When interstitial Ni in zinc-blende InP (F-43m) (neutral) is calculated with r2SCAN + T-matrix (remark: not checked against measurements), the lowest phonon resonance frequency (sharp or broad resonance) in the scattering phase shifts is 1.4 THz.